monoclinic Ir$_{4}$BaS$_{8}$ [C2/m] by r²SCAN → first-order pressure coefficient of the electronic gap 32.0 meV/GPa, calculated volumetric deformation potential of the energy gap -3.75 eV, calculated volume deformation potential of the minimum direct band gap -2.97 eV, bulk modulus 117 GPa
tetragonal ZnCl$_{2}$ [P4$_{2}$/nmc] by r2SCAN+rVV10 → basal-plane hole effective mass 2.0 m0, hole effective mass along c 4.4 m0
rhombohedral Al$_{7}$Au$_{2}$Ba$_{3}$ [R-3m] by r²SCAN → reflectivity at 450 nm 57 %, reflectivity at 550 nm 58 %, reflectivity at 633 nm 60 %, reflectivity at 650 nm 61 %
orthorhombic Bi$_{3}$PtBa$_{2}$ [Fmmm] by r2SCAN+rVV10 → small-sphere absorption in water over the 400–700 nm range 16 μm²/μm³, small-sphere absorption in water over the 700–1350 nm range 6.9 μm²/μm³
orthorhombic SnZnN$_{2}$ [Pna2$_{1}$], 119Sn Mössbauer spectrum by r²SCAN → chemical isomer shift of tin relative to SnO$_{2}$ or CaSnO$_{3}$ 0.97 mm/s, quadrupole splitting (QS) at the Sn site 0.20 mm/s, V$_{zz}$ at the Sn nucleus -2.41 ×10²¹ V/m², asymmetry parameter of the electric field gradient at Sn 0.12
tetragonal Pd$_{2}$La$_{2}$Sr [P4/mbm] by r²SCAN → mean net atomic charge of Sr from Bader analysis 0.84 e, mean net atomic charge of La from Bader analysis 1.20 e, mean net atomic charge of Pd from Bader analysis -1.62 e
La2NSe [R3m] by r²SCAN → volume magnetization μ$_{0M}$ 0.10 T, spin polarisation P(E$_{F}$) 7 %
monoclinic Ni$_{2}$NbS$_{3}$ [P2$_{1}$/m] by r2SCAN+rVV10 → mean net atomic charge of Ni from Bader analysis 0.30 e, mean net atomic charge of Nb from Bader analysis 1.68 e, mean net atomic charge of S from Bader analysis -0.76 e
HfZr3Ge2 [Fmm2] by r²SCAN → imaginary part of the interband dielectric function at 3 eV 16, imaginary part of the interband dielectric function at 5 eV 10
rhombohedral Sb$_{4}$Te$_{3}$ [R-3m] by r2SCAN+rVV10 → partial DOS of Sb 5s states at E$_{F}$ per eV and Sb atom 0.004, partial DOS of Sb 5p states at E$_{F}$ per eV and Sb atom 0.046, partial DOS of Te 5s states at E$_{F}$ per eV and Te atom 0.005, partial DOS of Te 5p states at E$_{F}$ per eV and Te atom 0.018
LuAlB4 [Pbam] by r²SCAN → average Bader volume per Lu atom 12.3 Å3, average Bader volume per Al atom 4.5 Å3, average Bader volume per B atom 10.4 Å3
trigonal OsNiBa$_{2}$O$_{6}$ [P-3m1] by r2SCAN+U → average Bader volume per Ba atom 21.5 Å3, average Bader volume per Ni atom 8.5 Å3, average Bader volume per Os atom 9.8 Å3, average Bader volume per O atom 12.1 Å3